First-principles data

- V4O5F7 in P1, #1: r2SCAN+U shifted to the HSE06 gap E_onset (direct absorption, α = 1/μm) 2.84 eV, calculated onset energy in excess of the band gap Eg 0.00 eV, E_onset (direct absorption, α = 10/μm) 2.95 eV, α_direct at λ = 589 nm 0.00 per μm, photovoltaic efficiency limit of a 0.5 μm film from direct optical transitions 6.4 %
- C15H18O5 in P21, #4: r2SCAN+rVV10 shifted to the HSE06 gap E_onset (direct absorption, α = 1/μm) 3.70 eV, calculated onset energy in excess of the band gap Eg 0.02 eV, E_onset (direct absorption, α = 10/μm) 3.70 eV, α_direct at λ = 589 nm 0.00 per μm, photovoltaic efficiency limit of a 0.5 μm film from direct optical transitions 0.6 %
- C17H20O in Cc, #9: r2SCAN+rVV10 shifted to the HSE06 gap E_onset (direct absorption, α = 1/μm) 4.56 eV, calculated onset energy in excess of the band gap Eg 0.05 eV, E_onset (direct absorption, α = 10/μm) 5.60 eV, α_direct at λ = 589 nm 0.00 per μm, photovoltaic efficiency limit of a 0.5 μm film from direct optical transitions 0.0 %
- BaSbO2F in Cmcm, #63: r2SCAN shifted to the HSE06 gap E_onset (direct absorption, α = 1/μm) 4.90 eV, calculated onset energy in excess of the band gap Eg 0.90 eV, E_onset (direct absorption, α = 10/μm) 5.21 eV, α_direct at λ = 589 nm 0.00 per μm, photovoltaic efficiency limit of a 0.5 μm film from direct optical transitions 0.0 %